First-principles data

Task: estimate the scalar-relativistic Hartree-Fock result for an isolated pair of neutral He and Pt atoms (lowest electronic state found, relative to the separate atoms) (remark: not checked against measurements; lacks spin-orbit coupling, which matters here).
Answer: interaction energy (1.2 Å apart) 6.527 eV, interaction energy (1.3 Å apart) 4.197 eV, interaction energy (1.4 Å apart) 2.866 eV, interaction energy (1.5 Å apart) 2.053 eV, interaction energy (1.6 Å apart) 1.540 eV and interaction energy (1.8 Å apart) 0.838 eV

Q: What does RPBE//rev-vdW-DF2 give for the reaction Mo((CH3)3CN)2(N(CH3)2)2(g) + 8 SiHCl3(g) → MoSi2(s) + 6 SiCl4(g) + 2 CH3C(CH2)CH3(g) + 2 CH3NCH2(g) + 6 H2(g) + N2(g) (remark: this method missed its lab check, putting depositions too far uphill)?
A: The electronic reaction energy is 1.84 eV, the reaction free energy with each gas at 1 bar (200 °C) is -3.68 eV, the reaction free energy with each gas at 1 bar (300 °C) is -4.64 eV and the reaction free energy with each gas at 1 bar (400 °C) is -5.60 eV.

Task: estimate the rev-vdW-DF2 with HSE06 band edges result for In on Ge's site in diamond-cubic Ge (Fd-3m) (with the pure elements as reservoirs) (remark: an unsure finite-size correction; not checked against measurements).
Answer: formation energy with Fermi level in mid gap 0.75 eV and most stable charge with Fermi level in mid gap -1 e

Q: What does rev-vdW-DF2 give for Al-doped Mo(100) (one substitutional Al in the topmost layer)?
A: The height of Al above the clean surface's top atoms is 0.13 Å, the displacement of Al from the lattice site is 0.25 Å, the distance from Al to the nearest Mo is 2.74 Å, the Bader charge of Al is 0.46 e and the largest displacement of a host atom is 0.25 Å.

Task: estimate the r2SCAN result for an In atom (bonded to 6 O; 3.54 Å from the defect) at an O vacancy holding two H (charge 0; as two H on metals; the missing O was bonded to 1 Ga and 3 Zn; nearest metals Zn at 1.7 Å, Zn at 1.9 Å, Zn at 1.9 Å, Ga at 2.4 Å and In at 3.5 Å) in amorphous In-Ga-Zn-O (In:Ga:Zn = 1:2:1) (remark: such values missed their lab check, which had only other elements; a learned potential made the glass; includes a lasting rearrangement of the glass).
Answer: quadrupole coupling C_Q of ¹¹⁵In 110 MHz and field-gradient asymmetry η 0.65

Q: What does r2SCAN+rVV10 give for the reaction [C4H9S]* + Ru(tmm)(CO)3 → [C4H9S]Ru(tmm)(CO)2* + CO (Ru(tmm)(CO)3 = tricarbonyl(trimethylenemethane)ruthenium) at a full inhibitor layer of butanethiol (bound by BuSH → C4H9S* + ½ H2; 5.7 per nm²), less one molecule per cell, on bare ruthenium(0001) (lateral cell area: 1.57 nm²) (remark: not checked against measurements; from a constrained structure, not a true saddle; the true top may be higher)?
A: The transition-state energy (relative to the separated reactants) is 1.06 eV and the activation barrier (from the adsorbed state) is 1.58 eV.

Q: What does LAK with a full core hole on r2SCAN geometries give for an O atom (neighbours Ga at 1.88 Å (which has 4 O), Zn at 2.01 Å (4 O), Zn at 2.02 Å (4 O), Ga at 2.10 Å (5 O)) in amorphous In-Ga-Zn oxide (In:Ga:Zn = 1:3:6) (defect-free, quenched sample 2, 1 eV broadening, energy scale calibrated to ZnO's measured peak) (remark: not checked against measurements; a learned potential made the glass)?
A: The peak cross-section of the O K-edge absorption (1st of 3 peaks) is 1.06 Mb, the peak cross-section of the O K-edge absorption (2nd of 3 peaks) is 0.77 Mb and the peak cross-section of the O K-edge absorption (3rd of 3 peaks) is 0.93 Mb.

Task: estimate the B2GP-PLYP-D3(BJ)//ωB97X-D3(BJ) result for gaseous RhI (name: rhodium monoiodide) (remark: not checked against measurements; probably a little low, as the bonds to iodine come out too short).
Answer: anion vertical detachment energy 1.67 eV

Q: What does scalar-relativistic PBE0 give for a pair of neutral Sc and Pd atoms in vacuum (lowest-energy state found, zero impact parameter, as a function of c.m. collision energy) (remark: not checked against measurements)?
A: The distance of closest approach (at 1000 eV) is 0.591 Å and the distance of closest approach (at 3000 eV) is 0.4051 Å.

Task: estimate the PBEsol result for interstitial F at the coincidence interface of C54 TiSi2(001) with bcc Ta(110) (1 solute atom per 1.18 nm², 6:15 surface cell match, 10.7° rotation, Ta strained by 1.6% and 0.2%, a < b < c setting) (remark: not checked against measurements; an idealized interface, with no sites tried inside the Ta).
Answer: segregation energy from an interstitial site in bulk TiSi2 (negative if bound) (most stable site) -1.87 eV

Task: estimate the PBEsol result for a platinum-vacancy complex (Pt<sub>Ir</sub>–Vac<sub>Ir</sub>) in fcc Ir (in the most stable geometry along its diffusion pathway) (remark: this method missed its lab check).
Answer: relaxation volume -4.3 Å³

Q: What does harmonic transition-state theory on rev-vdW-DF2 give for the reaction CH2* → CH* + H* on Al-terminated RuAl(100) (remark: this method missed its lab check on barriers)?
A: The log10 of the forward rate constant in s⁻¹ (200 °C) is -1.0, the log10 of the forward rate constant in s⁻¹ (300 °C) is 1.5, the log10 of the forward rate constant in s⁻¹ (400 °C) is 3.2 and the log10 of the backward rate constant in s⁻¹ (300 °C, per site at unit coverages) is 4.8.